Formula	System	Method	Remark	Total energy referenced to the AbC AbC stacking order [meV per unit cell]	d_int (distance between the layers' facing atomic planes) [Å]
SnSSe/ZrS2 heterobilayer (top/bottom) in AbC/CaB stacking, upper layer Se-Sn-S bottom to top	stacking sequence read from the bottom up, capital letters denote anions, lattice-matched by strain	optB86b-vdW	not checked against measurements; sensitive to the choice of valence shells	72.64	3.562